Crystal  Symmetry  System  Method  Remark  Result
InGaZnO4 quenched into the amorphous state at 3 K ps⁻¹  -  O atom (bonded to 1 In, 1 Ga and 1 Zn; to 1 In, 1 Ga and 2 Zn without the defect; 1.93 Å from the defect) at interstitial H (charge -1; as a hydroxyl; nearest metals Ga at 2.4 Å, Ga at 2.5 Å, Zn at 2.5 Å, Ga at 2.6 Å and In at 2.7 Å)  r2SCAN  such values missed their lab check; a learned potential made the glass; metals trap two of the electrons, and in HSE06 such forms are almost never as stable as charge +1; includes a lasting rearrangement of the glass  quadrupole coupling C_Q of ¹⁷O -3.67 MHz; field-gradient asymmetry η 0.83
W(110) (clean surface)  -  reaction HfCpCl3 → C5H4Cl3Hf* + H* (by C-H scission; HfCpCl3 = trichloro(cyclopentadienyl)hafnium), 1.13 nm² of surface per supercell  RPBE//r²SCAN+rVV10  r2SCAN+rVV10 missed its lab check on barriers; a lower path may exist  transition-state energy (relative to the separated reactants) 0.02 eV
O vacancy with added F near the interface of SiO2 on Si0.75Ge0.25(001) strained to Si  -  1.8 Å deep in a-SiO2, measured from interface 1  r2SCAN  one site in one model; not checked against measurements  passivation reaction energy (negative if exothermic) exchanging atoms with F2 molecules (Fermi level at mid-gap of Si0.75Ge0.25) -3.70 eV; passivation reaction energy (negative if exothermic) from HF, releasing 1/2 H2 (Fermi level at mid-gap of Si0.75Ge0.25) -0.88 eV
t-hafnia  -  N substitutional on O (N_O)  r2SCAN  -  local moment on the N atom (charge +4, in its PAW sphere) 0.44 μB; local moment on the N atom (charge +2, in its PAW sphere) 0.55 μB
the first transition state in the aqueous cleavage of the W-O bond of WO2(OH)-OWO2OH (a cluster model of WO3) by HF2⁻  -  3 further explicit waters, etchant at 1 mol/L, a path on which the metal first binds the new group; at this point: W-F forms  B3LYP-D4/C-PCM  -  W-O distance (bond to the leaving group) 1.839 Å; magnitude of the imaginary frequency 92 cm-1; W-F distance (forming bond) 2.952 Å; angle between the forming bond and the bond to the leaving group 77 degrees
HfO2 (Pca2₁) doped with Te at 6.25% of the cation sublattice  -  0 GPa, one Hf30Te2O64 quasirandom supercell, spatially uniform +P to −P switching, tetragonal pathway  LDA  the same calculation in r2SCAN+rVV10 missed its lab check; the tetragonal structure is distorted; real films switch at far lower fields  intrinsic coercive field from the path's steepest slope (forward) 26.3 MV/cm; intrinsic coercive field from the path's steepest slope (backward) 24.8 MV/cm
one manganese atom on free-standing monolayer 1H-WSe2 with oxygen in place of one selenium of the upper face  -  -  RPBE on r²SCAN+rVV10 geometries  the same calculation in r2SCAN+rVV10 missed its lab check  binding energy (at its deepest site, against the free atom, positive if bound) 0.43 eV; energy relative to the free atom (at the transition state for passing through) 1.28 eV; energy relative to an adatom on the pristine sheet (at its deepest site) -0.52 eV; energy relative to an adatom on the pristine sheet (at the transition state for passing through) 1.20 eV
gaseous SiCl(NMe2)3  -  name: chlorotris(dimethylamino)silane  ωB97M-V//ωB97X-D3(BJ)  -  N 2p share of the orbital emptied by vertical ionization 71 %; H 1s share of the orbital emptied by vertical ionization 18 %; C 2p share of the orbital emptied by vertical ionization 4 %; root-mean-square radius of the orbital emptied by vertical ionization 1.8 Å
bare Mo(110)  -  Cl atom (bonded to 3 Mo of the surface; one of 2 alike) of the adsorbed product of the step WCl4* → WCl3* + Cl* (earlier: WCl5 dissociates at its bond to Cl), coverage 0.89 per nm²  r²SCAN ΔSCF on r²SCAN+rVV10 geometries  not checked against measurements; the product may have lower forms  core-level Cl 2p3/2 binding-energy shift (relative to Cl bonded to H in gaseous HCl, after adding the adsorbate-free surface's work function) -3.47 eV; initial-state part of the Cl 2p3/2 shift (relative to Cl bonded to H in gaseous HCl, after adding the adsorbate-free surface's work function) 0.86 eV; final-state (screening) part of the Cl 2p3/2 shift (relative to Cl bonded to H in gaseous HCl, after adding the adsorbate-free surface's work function) -4.33 eV
reaction Ti(C6H6)2(g) + 3/2 [AlCl3]2(g) + 9/2 H2(g) → Al3Ti(s) + 2 C6H6(g) + 9 HCl(g)  -  -  ωB97M(2) with measured sublimation enthalpies and rev-vdW-DF2's formation energy of the solid  the same calculation in ωB97M-V missed its lab check  reaction enthalpy at 298 K 9.70 eV
halite-type AlN with ytterbium replacing 25% of the host cations  -  zero external stress, random alloy modelled by one Al36Yb12N48 SQS  r2SCAN  the same calculation in r2SCAN+rVV10 missed its lab check  energy relative to the wurtzite phase 350.4 meV per formula unit
an O dangling bond (backed by one Ge) with added H near the interface of GeO2 on Ge(001) (model 2)  -  4.3 Å into the amorphous GeO2 from interface 2  HSE06  one site in one model; a lower structure may be missing; includes a wider rearrangement of the stack; not checked against measurements  binding energy (positive if bound) relative to a free H atom (charge 0 before and after) 5.40 eV; binding energy (positive if bound) relative to a free H atom (Fermi level at the VBM of Ge) 4.37 eV; binding energy (positive if bound) relative to a free H atom (Fermi level at mid-gap of Ge) 4.04 eV; binding energy (positive if bound) relative to a free H atom (Fermi level at the CBM of Ge) 3.71 eV
Cl-saturated Si(001)-(2×1) surface  -  reaction GeCl2(g) + Cl* → GeCl3* (insertion in a surface bond) at a surface Si atom, simulation box cross-sectional area: 2.36 nm2  HSE06-D3(BJ)//r²SCAN+rVV10 with a CCSD(T) cluster correction  not checked against measurements  adsorption energy before reaction (negative if bound) -0.37 eV; reaction energy (from the separated reactants to the product) -0.36 eV
orthorhombic TaPt3  Pmmn  r2SCAN-relaxed structure, a < c < b  PBEsol  -  ballistic conductance per area (across the (111) plane) 0.482 ×10¹⁵ S/m²
orthorhombic titanium disilicide  Fddd  migration of the F interstitial, axes labelled so that c > b > a  r2SCAN  not checked against measurements; by separate channels that join only at a higher energy  migration barrier for diffusion within the (010) plane (without zero-point energy) 0.33 eV; migration barrier for diffusion within the (010) plane (with zero-point energy) 0.33 eV
decomposition of adsorbed CH3C(C)CHC(CH3)CO to adsorbed CH3C(C)CHCCH3 and adsorbed CO on the Ru(0001) surface  -  -  rev-vdW-DF2  not checked against measurements  reaction energy (each species adsorbed separately) -0.22 eV
a single Pt adatom on Cu(100) under 1.5% of biaxial tension  -  -  r²SCAN+rVV10  -  distance to the nearest Cu atom (at its lowest site) 2.44 Å; height above the clean surface's outermost atom (at its lowest site) 1.59 Å; Bader charge (at its lowest site) -0.57 e; magnitude of its Hirshfeld spin moment (at its lowest site) 0.00 μB
aqueous half-reaction [VOCl(H2O)4]⁺ + e⁻ ⇌ [VCl(OH)2(H2O)3]  -  -  LC-ωPBE-D3(BJ)/SMD//B3LYP-D4 with no outer waters and a literature proton hydration energy  the same calculation in ωB97M-V/SMD missed its lab check; the method's mean absolute error on like measurements is 0.44 V  standard reduction potential vs SHE 0.31 V
HfSiO4  I41/amd  Bi on Hf's site, in its lowest form at each charge  DD-r²SCAN  not checked against measurements  relaxation volume (charge +1, Fermi level at the valence band top) 0.8 Å³; relaxation volume (charge +1, Fermi level at the conduction band bottom) 4.6 Å³; slope of the formation energy with tensile biaxial strain in the (001) plane (charge +1, Fermi level at the valence band top) 12 meV/%; slope of the formation energy with tensile strain under uniaxial stress along [100] (charge +1, Fermi level at the valence band top) 6 meV/%
cubic gallium(III) arsenide  F-43m  S_As at the (111) intrinsic stacking fault, q = +1  PBEsol on rescaled r²SCAN geometries (VASP)  not checked against measurements; uncertain by about 0.005 eV from the potential step across the fault  segregation energy (on the site nearest the fault plane, negative if bound, from the side of the polar fault on which the guest's energy is lower) -0.020 eV
Al on Sn's site in free-standing monolayer 1T-SnSe2  -  -  rev-vdW-DF2  a carrier spreads over the cell; one charge is never the lowest in HSE06 (negative U); such values missed their lab check  transition level above valence band (+1/0) 0.29 eV; transition level below conduction band (+1/0) 0.43 eV; transition level relative to the vacuum level (+1/0) -5.89 eV; transition level above valence band (0/-1) 0.32 eV; transition level below conduction band (0/-1) 0.39 eV; transition level relative to the vacuum level (0/-1) -5.85 eV
amorphous In-Ga-Zn oxide (In:Ga:Zn = 2:1:1)  -  Zn atom (bonded to 4 O; 3.92 Å from the defect) at an O vacancy holding one H (charge -1; as H on metal; the missing O was bonded to 3 In and 1 Zn; nearest metals Zn at 1.8 Å, In at 2.2 Å, In at 2.7 Å, In at 2.8 Å and In at 3.4 Å)  HSE06 on r²SCAN geometries  such values missed their lab check; a learned potential made the glass; it may ionize in a larger cell; metals trap two of the electrons, and in HSE06 such forms are almost never as stable as charge +1  quadrupole coupling C_Q of ⁶⁷Zn 13.8 MHz
amorphous Ga2O3  -  Ga atom (bonded to 5 O; 3.71 Å from the defect) at interstitial H (charge -1; as H on metal; nearest metals Ga at 1.6 Å, Ga at 2.8 Å, Ga at 2.9 Å, Ga at 3.0 Å and Ga at 3.2 Å)  r2SCAN  not checked against measurements; a learned potential made the glass; usually not the lowest form at this charge; without the cell's charged background, about 0.2 eV higher per unit of positive charge; with the core hole its sign may differ  initial-state Ga 1s binding-energy shift (relative to its element's mean in the defect-free film) 0.18 eV; initial-state Ga 1s binding-energy shift (relative to the same atom without the defect) 0.02 eV
amorphous InGaZnO_x (In/Ga/Zn molar ratio 3/1/1)  -  O atom (bonded to 3 In and 1 Zn; 2.90 Å from the defect) at an O vacancy (charge 0; the missing O was bonded to 2 In and 2 Zn; nearest metals In at 1.8 Å, Zn at 2.0 Å, Zn at 2.1 Å, In at 2.4 Å and Zn at 3.2 Å)  r2SCAN  such values missed their lab check; a learned potential made the glass  quadrupole coupling C_Q of ¹⁷O 2.03 MHz; field-gradient asymmetry η 0.70